Compound & Space group & Functional & Result \\
\hline
La4RuAl & C2/c & r²SCAN & La–Ru nearest-neighbor distance 2.79 angstrom; La–Al nearest-neighbor distance 3.26 angstrom \\
CaLaIr2Al & Imm2 & r²SCAN & electron occupation of the 5d subshell per lanthanum atom 2.3; DOS-weighted average of E − E_F over occupied La 5d states -2.60 eV; electron occupation of the 4f subshell per lanthanum atom 0.2; DOS-weighted average of E − E_F over occupied La 4f states -1.90 eV; electron occupation of the 5d subshell per iridium atom 8.3; DOS-weighted average of E − E_F over occupied Ir 5d states -2.40 eV \\